formula; symmetry; method; result
Au2InGa; C2/m; r2SCAN meta-GGA; "per-atom electron population of the occupied Au(5d) states 9.6; Au 5d-band center vs. EF (occupied states) -4.84 eV; per-atom electron population of the occupied In(5s) states 1.4; In 5s-band center vs. EF (occupied states) -5.09 eV; per-atom electron population of the occupied In(5p) states 1.8; In 5p-band center vs. EF (occupied states) -3.74 eV"
tetragonal intermetallic CaMnPd6; P4/mmm; r2SCAN meta-GGA; "per-atom electron population of the occupied Mn(3d) states 5.4; Mn 3d-band center vs. EF (occupied states) -2.96 eV; per-atom electron population of the occupied Pd(4d) states 9.4; Pd 4d-band center vs. EF (occupied states) -2.45 eV"
U2Ni2Sn; P4/mbm; r2SCAN meta-GGA; ρλ along the worst axis 31.7 ×10⁻¹⁶ Ω m²
orthorhombic CaBeZr2N4 (calcium beryllium zirconium nitride); Cmcm; r2SCAN shifted to the HSE06 gap; "zero-frequency electronic refractive index 2.72; ion-clamped dielectric constant 7.39; refractive index at a wavelength of 589 nm 3.07; zero-frequency electronic birefringence Δn(0) 0.133; birefringence (λ = 589 nm) 0.476; direct optical absorption onset E_onset at 1 μm⁻¹ 2.16 eV"